DFT results

crystal, space group, method, lowest zone-center optical phonon frequency (negative if imaginary) [cm-1]
trigonal In8N3As4Bi, "P3m1, #156", PET-OMAD-S (machine-learned potential), 11.44